{"compound": "Ag24CrSb7O32", "space_group": "P1", "method": "r2SCAN", "volume [Å³/atom]": 13.8}
{"compound": "BiIn2GaS6", "space_group": "P2_1/m", "system": "Sc in an interstitial position", "method": "a hydrogen-like model (on r2SCAN+rVV10's band mass)", "remark": "a hydrogen-like estimate", "defect's donor level by DD-RSH-CAM, below the conduction-band bottom [eV]": 0.02}
{"compound": "Ca3Hg2", "space_group": "P4/mbm", "method": "r2SCAN+rVV10", "bulk modulus [GPa]": 36}
{"compound": "ScWN3", "space_group": "R3c", "method": "HSE06", "computed least direct gap [eV]": 2.51, "computed band gap with spin-orbit coupling [eV]": 2.34}
{"compound": "Ag2CdSnSeS3", "space_group": "Cm", "system": "Ag-site Pt", "method": "the study of a defect (r2SCAN+rVV10, against HSE06's band edges)", "defect's formation energy in mid-gap, under the growth that favours it [eV]": 1.98}
{"compound": "MgNiIn4", "space_group": "I4/mcm", "method": "r2SCAN", "computed band gap [eV]": 0.00}
{"compound": "HfZr3O8", "space_group": "P1", "system": "(111) surface", "method": "r2SCAN", "adsorption energy of NH3 on a metal or metalloid ion [eV]": -1.26}
{"compound": "BaPt2Al5(001) slab", "space_group": "Immm", "method": "RPBE", "adsorption energy of O by RPBE [eV]": -1.695}
{"compound": "Zr2N(110) slab", "space_group": "P4_2/mnm", "method": "PBEsol", "work function [eV]": 3.37}
{"compound": "BaPd2Bi", "space_group": "Pnma", "system": "(101) surface", "method": "r2SCAN", "adsorption energy of H by r2SCAN [eV]": -0.76, "adsorption energy of CO by r2SCAN [eV]": -1.904, "adsorption energy of H less that of CO by r2SCAN [eV]": 1.15}
{"compound": "dolomite-type BaTi(BO3)2", "space_group": "R-3", "method": "DD-r2SCANH with spin-orbit coupling", "computed band gap [eV]": 5.43}
{"compound": "ZnBe3Se4", "space_group": "P-43m", "system": "Se-site Bi", "method": "the study of a defect (r2SCAN, against HSE06's band edges)", "defect's formation energy in mid-gap, under the growth that favours it [eV]": 2.23}